DFT results

1. the reaction Ru(cymene)* → Ru* + cymene* on Ru(10-15), cymene: p-cymene: harmonic transition-state theory on rev-vdW-DF2 (remark: this method missed its lab check on barriers; DFT didn't follow the whole path; an earlier saddle may be higher) log10 of the forward rate constant in s⁻¹ (200 °C) 0.2, log10 of the forward rate constant in s⁻¹ (300 °C) 2.6, log10 of the forward rate constant in s⁻¹ (400 °C) 4.3, log10 of the backward rate constant in s⁻¹ (300 °C, per site at unit coverages) 4.2
2. reaction MoO* → Mo* + O* on Mo(110) precovered with 10.7 O per nm², surface cell area 1.12 nm²: harmonic transition-state theory on RPBE//rev-vdW-DF2 (remark: the layer rearranges into a higher form than its reference, and a lower one may exist; an adsorbed state may be short-lived; the layer has a lower arrangement that the search missed; the saddle has no imaginary mode on a rigid slab; may be too fast, as any rise to the separated fragments isn't counted) log10 of the forward rate constant in s⁻¹ (200 °C) 1.6, log10 of the forward rate constant in s⁻¹ (300 °C) 3.5, log10 of the forward rate constant in s⁻¹ (400 °C) 4.9
3. surface reaction SiCl₂F* → SiCl₂* + F* on the Si-terminated IrSi(011) surface (axes b < a < c): harmonic transition-state theory on optB88-vdW//rev-vdW-DF2 (remark: the same calculation in rev-vdW-DF2 missed its lab check on barriers) log10 of the forward rate constant in s⁻¹ (200 °C) 9.0, log10 of the forward rate constant in s⁻¹ (300 °C) 9.6, log10 of the forward rate constant in s⁻¹ (400 °C) 10.0, log10 of the backward rate constant in s⁻¹ (300 °C, per site at unit coverages) 5.2
4. *SiH₃OCH(CH₃)₂ → *CH₃CH(CH₃)O + *SiH₃ on the Si-terminated (111) facet of C54-TiSi₂: harmonic transition-state theory on optB88-vdW//rev-vdW-DF2 (remark: the same calculation in rev-vdW-DF2 missed its lab check on barriers; a lower path, on which other bonds change too, may exist; the barrier may be too low, as DFT didn't follow the whole path; DFT didn't follow the whole path) log10 of the forward rate constant in s⁻¹ (200 °C) 3.5, log10 of the forward rate constant in s⁻¹ (300 °C) 4.8, log10 of the forward rate constant in s⁻¹ (400 °C) 5.8, log10 of the backward rate constant in s⁻¹ (300 °C, per site at unit coverages) 3.7, log10 of the reaction probability per collision from the gas (300 °C) -6.7
5. formation of 2 carbon adatoms from surface-bound C2 on the aluminum/rhodium-terminated (110) facet of RhAl: harmonic transition-state theory on rev-vdW-DF2 (remark: this method missed its lab check on barriers; only an estimate, as no saddle converged) log10 of the forward rate constant in s⁻¹ (200 °C) -16.3, log10 of the forward rate constant in s⁻¹ (300 °C) -11.1, log10 of the forward rate constant in s⁻¹ (400 °C) -7.5, log10 of the backward rate constant in s⁻¹ (300 °C, per site at unit coverages) 5.4
6. conversion of Al(N(CH₃)₂)Br₂(ad) to Al(N(CH₃)₂)Br(ad) + Br(ad) on the mixed Al/Sc termination of Al₃Sc(111): harmonic transition-state theory on rev-vdW-DF2 (remark: this method missed its lab check on barriers) log10 of the forward rate constant in s⁻¹ (200 °C) 12.9, log10 of the forward rate constant in s⁻¹ (300 °C) 12.9, log10 of the forward rate constant in s⁻¹ (400 °C) 13.0, log10 of the backward rate constant in s⁻¹ (300 °C, per site at unit coverages) 10.3, log10 of the reaction probability per collision from the gas (300 °C) 0.0
7. O₂(ads) → 2 O(ads) on Ir(111) with 9.7 preadsorbed O atoms per nm², surface cell area 1.03 nm²: harmonic transition-state theory on rev-vdW-DF2 (remark: this method missed its lab check on clean surfaces' barriers; the layer rearranges into a higher form than its reference, and a lower one may exist; the barrier may be too high, as the path starts above the reactants' lowest state; the search may have missed a lower arrangement of the layer) log10 of the forward rate constant in s⁻¹ (200 °C) 9.3, log10 of the forward rate constant in s⁻¹ (300 °C) 9.9, log10 of the forward rate constant in s⁻¹ (400 °C) 10.4
8. CH₃NC(CH₃)NC* + O* -> CH₂NC(CH₃)NC* + OH* on Ni (111): harmonic transition-state theory on rev-vdW-DF2 (remark: this method missed its lab check on barriers) log10 of the forward rate constant in s⁻¹ (200 °C, per site at unit coverages) 0.8, log10 of the forward rate constant in s⁻¹ (300 °C, per site at unit coverages) 2.8, log10 of the forward rate constant in s⁻¹ (400 °C, per site at unit coverages) 4.2, log10 of the backward rate constant in s⁻¹ (300 °C, per site at unit coverages) 5.0
9. surface reaction CCNH₂_ads → CCNH_ads + H_ads on NiSi(111), Ni/Si termination: harmonic transition-state theory on rev-vdW-DF2 (remark: this method missed its lab check on barriers) log10 of the forward rate constant in s⁻¹ (200 °C) 3.7, log10 of the forward rate constant in s⁻¹ (300 °C) 5.3, log10 of the forward rate constant in s⁻¹ (400 °C) 6.5, log10 of the backward rate constant in s⁻¹ (300 °C, per site at unit coverages) 0.8
10. reaction Zr(N(CH3)2)2* → Zr(CH3NCH2)(N(CH3)2)* + H* on Si-terminated ZrSi2(021) (axes c < a < b): harmonic transition-state theory on rev-vdW-DF2 (remark: this method missed its lab check on barriers; the barrier may be too low, as DFT didn't follow the whole path) log10 of the forward rate constant in s⁻¹ (200 °C) 3.3, log10 of the forward rate constant in s⁻¹ (300 °C) 4.9, log10 of the forward rate constant in s⁻¹ (400 °C) 6.1, log10 of the backward rate constant in s⁻¹ (300 °C, per site at unit coverages) 2.1
11. elementary step AlBr* → Al* + Br* on the Al-terminated (110) surface of Al₃Ta: harmonic transition-state theory on optB88-vdW//rev-vdW-DF2 (remark: the same calculation in rev-vdW-DF2 missed its lab check on barriers; the surface itself rearranges; the saddle is mainly another motion than the bond's breaking) log10 of the forward rate constant in s⁻¹ (200 °C) 11.3, log10 of the forward rate constant in s⁻¹ (300 °C) 11.5, log10 of the forward rate constant in s⁻¹ (400 °C) 11.7
12. reaction Al(N(CH3)2)* → Al* + N(CH3)2* on Al-terminated γ-TiAl(110): harmonic transition-state theory on optB88-vdW//rev-vdW-DF2 (remark: the same calculation in rev-vdW-DF2 missed its lab check on barriers) log10 of the forward rate constant in s⁻¹ (200 °C) 3.8, log10 of the forward rate constant in s⁻¹ (300 °C) 5.6, log10 of the forward rate constant in s⁻¹ (400 °C) 6.9, log10 of the backward rate constant in s⁻¹ (300 °C, per site at unit coverages) 9.0
13. the reaction Ta(HBr)NBr* → TaNBr* + HBr* on N-terminated ε-TaN(10-11): harmonic transition-state theory on RPBE//rev-vdW-DF2 log10 of the forward rate constant in s⁻¹ (200 °C) 11.9, log10 of the forward rate constant in s⁻¹ (300 °C) 12.1, log10 of the forward rate constant in s⁻¹ (400 °C) 12.2, log10 of the backward rate constant in s⁻¹ (300 °C, per site at unit coverages) 9.5
14. reaction CF3C(O)2CHC(CF3)O* → hfac* + O* on Rh(211), hfac: hexafluoroacetylacetonate: harmonic transition-state theory on rev-vdW-DF2 (remark: this method missed its lab check on barriers) log10 of the forward rate constant in s⁻¹ (200 °C) 9.5, log10 of the forward rate constant in s⁻¹ (300 °C) 10.3, log10 of the forward rate constant in s⁻¹ (400 °C) 10.8, log10 of the backward rate constant in s⁻¹ (300 °C, per site at unit coverages) 2.0
15. the reaction CH3N* → CH2N* + H* on Ru/Si-terminated CsCl-type RuSi(110): harmonic transition-state theory on optB88-vdW//rev-vdW-DF2 (remark: the same calculation in rev-vdW-DF2 missed its lab check on barriers) log10 of the forward rate constant in s⁻¹ (200 °C) 3.7, log10 of the forward rate constant in s⁻¹ (300 °C) 5.3, log10 of the forward rate constant in s⁻¹ (400 °C) 6.4, log10 of the backward rate constant in s⁻¹ (300 °C, per site at unit coverages) 6.9
16. CH₃CH* + O* -> CH₂CH* + OH* on Cu (111): harmonic transition-state theory on optB88-vdW//rev-vdW-DF2 (remark: the same calculation in rev-vdW-DF2 missed its lab check on barriers) log10 of the forward rate constant in s⁻¹ (200 °C, per site at unit coverages) 7.1, log10 of the forward rate constant in s⁻¹ (300 °C, per site at unit coverages) 8.0, log10 of the forward rate constant in s⁻¹ (400 °C, per site at unit coverages) 8.7, log10 of the backward rate constant in s⁻¹ (300 °C, per site at unit coverages) 4.2
17. formation of 2 carbon adatoms from surface-bound C2 on the aluminum/iridium-terminated (110) facet of IrAl: harmonic transition-state theory on optB88-vdW//rev-vdW-DF2 (remark: the same calculation in rev-vdW-DF2 missed its lab check on barriers; the surface itself rearranges; only an estimate, as no saddle converged) log10 of the forward rate constant in s⁻¹ (200 °C) -10.9, log10 of the forward rate constant in s⁻¹ (300 °C) -6.7, log10 of the forward rate constant in s⁻¹ (400 °C) -3.7, log10 of the backward rate constant in s⁻¹ (300 °C, per site at unit coverages) 4.8
18. the reaction AlH(CH3)2F* → AlH(CH3)2* + F* on Al-terminated RuAl(100): harmonic transition-state theory on optB88-vdW//rev-vdW-DF2 (remark: the same calculation in rev-vdW-DF2 missed its lab check on barriers) log10 of the forward rate constant in s⁻¹ (200 °C) 7.7, log10 of the forward rate constant in s⁻¹ (300 °C) 8.7, log10 of the forward rate constant in s⁻¹ (400 °C) 9.3, log10 of the backward rate constant in s⁻¹ (300 °C, per site at unit coverages) 10.3
19. the reaction SiBrCl* → SiCl* + Br* on Si-terminated hexagonal MoSi2(10-11): harmonic transition-state theory on rev-vdW-DF2 (remark: this method missed its lab check on barriers; the surface itself rearranges) log10 of the forward rate constant in s⁻¹ (200 °C) 9.1, log10 of the forward rate constant in s⁻¹ (300 °C) 9.8, log10 of the forward rate constant in s⁻¹ (400 °C) 10.2, log10 of the backward rate constant in s⁻¹ (300 °C, per site at unit coverages) 5.1
20. reaction W(N(CH3)2)* → W* + N(CH3)2* on Si-terminated tetragonal WSi2(112): harmonic transition-state theory on r2SCAN+rVV10//rev-vdW-DF2 (remark: the same calculation in rev-vdW-DF2 missed its lab check on barriers; the saddle has no imaginary mode on a rigid slab; the barrier may be too low, as DFT didn't follow the whole path) log10 of the forward rate constant in s⁻¹ (200 °C) -3.6, log10 of the forward rate constant in s⁻¹ (300 °C) -1.1, log10 of the forward rate constant in s⁻¹ (400 °C) 0.8, log10 of the backward rate constant in s⁻¹ (300 °C, per site at unit coverages) 5.4
21. the reaction cyclo[CCCHCHCH]* → CHCHCHCC* on Si-terminated CoSi2(111): harmonic transition-state theory on r2SCAN+rVV10//rev-vdW-DF2 (remark: the same calculation in rev-vdW-DF2 missed its lab check on barriers) log10 of the forward rate constant in s⁻¹ (200 °C) -3.4, log10 of the forward rate constant in s⁻¹ (300 °C) -0.5, log10 of the forward rate constant in s⁻¹ (400 °C) 1.6, log10 of the backward rate constant in s⁻¹ (300 °C) 3.9
22. reaction Al(dmap)(CH3)2* → Al(dmap)(CH3)* + CH3* on Al-terminated θ-CuAl2(001), dmap: 1-dimethylamino-2-propoxide: harmonic transition-state theory on optB88-vdW//rev-vdW-DF2 (remark: the same calculation in rev-vdW-DF2 missed its lab check on barriers) log10 of the forward rate constant in s⁻¹ (200 °C) 7.9, log10 of the forward rate constant in s⁻¹ (300 °C) 8.6, log10 of the forward rate constant in s⁻¹ (400 °C) 9.1, log10 of the backward rate constant in s⁻¹ (300 °C, per site at unit coverages) 6.6, log10 of the reaction probability per collision from the gas (300 °C) 0.0
23. bond scission of adsorbed CCHCHCHCO that gives CCHCCHCO* and H* on cobalt (0001): harmonic transition-state theory on r2SCAN+rVV10//rev-vdW-DF2 (remark: the same calculation in rev-vdW-DF2 missed its lab check on barriers; its magnetic state may differ from rev-vdW-DF2's) log10 of the forward rate constant in s⁻¹ (200 °C) 6.9, log10 of the forward rate constant in s⁻¹ (300 °C) 8.0, log10 of the forward rate constant in s⁻¹ (400 °C) 8.8, log10 of the backward rate constant in s⁻¹ (300 °C, per site at unit coverages) 8.0
24. β-Mo₂N(001) surface reaction Mo(NH)I₂(ad) + H(ad) → Mo(NH)I(ad) + HI(ad) (Mo/N termination): harmonic transition-state theory on optB88-vdW//rev-vdW-DF2 (remark: the same calculation in rev-vdW-DF2 missed its lab check on barriers; the program warned about an electronic state; only an estimate, as no saddle converged) log10 of the forward rate constant in s⁻¹ (200 °C, per site at unit coverages) -10.4, log10 of the forward rate constant in s⁻¹ (300 °C, per site at unit coverages) -6.3, log10 of the forward rate constant in s⁻¹ (400 °C, per site at unit coverages) -3.3, log10 of the backward rate constant in s⁻¹ (300 °C, per site at unit coverages) 9.2
25. dissociation of adsorbed SiI₂N(CH₃)₂ into SiIN(CH₃)₂* and I* on Si-terminated Mo₃Si(110): harmonic transition-state theory on r2SCAN+rVV10//rev-vdW-DF2 (remark: the same calculation in rev-vdW-DF2 missed its lab check on barriers; the saddle has no imaginary mode on a rigid slab) log10 of the forward rate constant in s⁻¹ (200 °C) 10.7, log10 of the forward rate constant in s⁻¹ (300 °C) 11.0, log10 of the forward rate constant in s⁻¹ (400 °C) 11.1, log10 of the backward rate constant in s⁻¹ (300 °C, per site at unit coverages) 11.4
26. the reaction CH3CHO* → CH3CO* + H* on Ni-terminated δ-Ni2Si(100) (axes b < a < c): harmonic transition-state theory on RPBE//rev-vdW-DF2 log10 of the forward rate constant in s⁻¹ (200 °C) 10.1, log10 of the forward rate constant in s⁻¹ (300 °C) 10.5, log10 of the forward rate constant in s⁻¹ (400 °C) 10.8, log10 of the backward rate constant in s⁻¹ (300 °C, per site at unit coverages) 9.2, log10 of the reaction probability per collision from the gas (300 °C) -3.5
27. surface reaction CH₃NH₂_ads → CH₂NH₂_ads + H_ads on TiN(100), N/Ti termination: harmonic transition-state theory on r2SCAN+rVV10//rev-vdW-DF2 (remark: the same calculation in rev-vdW-DF2 missed its lab check on barriers) log10 of the forward rate constant in s⁻¹ (200 °C) -3.3, log10 of the forward rate constant in s⁻¹ (300 °C) -0.6, log10 of the forward rate constant in s⁻¹ (400 °C) 1.2, log10 of the backward rate constant in s⁻¹ (300 °C, per site at unit coverages) 5.8, log10 of the reaction probability per collision from the gas (300 °C) -8.1
28. bond scission of adsorbed CH₃C(CH₂)CH₃ that gives CH₃C(CH₂)CH₂* and H* on tungsten (110): harmonic transition-state theory on rev-vdW-DF2 (remark: this method missed its lab check on barriers) log10 of the forward rate constant in s⁻¹ (200 °C) 8.5, log10 of the forward rate constant in s⁻¹ (300 °C) 9.4, log10 of the forward rate constant in s⁻¹ (400 °C) 10.0, log10 of the backward rate constant in s⁻¹ (300 °C, per site at unit coverages) 0.9, log10 of the reaction probability per collision from the gas (300 °C) 0.0
29. the reaction SiClN(CH3)2* → SiN(CH3)2* + Cl* on Si/Ti-terminated Ti5Si3(0001): harmonic transition-state theory on RPBE//rev-vdW-DF2 (remark: the program warned about an electronic state; its magnetic state may differ from rev-vdW-DF2's) log10 of the forward rate constant in s⁻¹ (200 °C) 2.8, log10 of the forward rate constant in s⁻¹ (300 °C) 4.6, log10 of the forward rate constant in s⁻¹ (400 °C) 5.9, log10 of the backward rate constant in s⁻¹ (300 °C, per site at unit coverages) -2.5
30. surface reaction SiHOCH(CH₂N(CH₃)₂)(CH₃)(ads) → dmap(ads) + SiH(ads) on NiSi₂(111) (Si termination), dmap: 1-dimethylamino-2-propoxide: harmonic transition-state theory on optB88-vdW//rev-vdW-DF2 (remark: the same calculation in rev-vdW-DF2 missed its lab check on barriers) log10 of the forward rate constant in s⁻¹ (200 °C) 10.9, log10 of the forward rate constant in s⁻¹ (300 °C) 11.2, log10 of the forward rate constant in s⁻¹ (400 °C) 11.4, log10 of the backward rate constant in s⁻¹ (300 °C, per site at unit coverages) 7.0
31. surface reaction SiH₂I_ads → SiH₂_ads + I_ads on CoSi(100), Co/Si termination: harmonic transition-state theory on optB88-vdW//rev-vdW-DF2 (remark: the same calculation in rev-vdW-DF2 missed its lab check on barriers; the saddle has no imaginary mode on a rigid slab) log10 of the forward rate constant in s⁻¹ (200 °C) 11.2, log10 of the forward rate constant in s⁻¹ (300 °C) 11.4, log10 of the forward rate constant in s⁻¹ (400 °C) 11.6, log10 of the backward rate constant in s⁻¹ (300 °C, per site at unit coverages) 12.8